Simulation summary

## Sr2ZrO4 (space group Pbam), Sr self-interstitial, at the chemical potential limit most favorable to the defect
r2SCAN with HSE06 band edges results
remark: further charges may be stable
defect formation enthalpy with the Fermi energy at midgap: 0.68 eV